First-principles data

## α-quartz SiO$_2$ (space group P3$_2$21, No. 154), magnesium-for-silicon substitution next to a germanium-for-silicon substitution, lowest-energy configuration for each charge state
DD-r2SCAN results
remark: depends on the cell's size; its two charges lie on unlike sites or axes; not checked against measurements
d(E$_T$ − E$_V$)/dp, 0/-1 level: -34 meV/GPa
pressure coefficient of the energy separation from the (0/-1) level up to the CBM: 163 meV/GPa

## zincblende GaP, gallium vacancy next to a cadmium-for-gallium substitution, lowest-energy configuration for each charge state
HSE06 results
remark: the pair may not be bound; an unsure charge correction; not checked against measurements
d(E$_T$ − E$_V$)/dp, -3/-4 level: 14 meV/GPa
pressure coefficient of the energy separation from the (-3/-4) level up to the CBM: -34 meV/GPa

## rhombohedral LaAlO3 (space group R-3c), Zn on Al's site, in its lowest form at each charge
HSE06 results
remark: rough, as the host's stress is far from linear; not checked against measurements
d(E$_T$ − E$_V$)/dp, +1/0 level: 9 meV/GPa
pressure coefficient of the energy separation from the (+1/0) level up to the CBM: -18 meV/GPa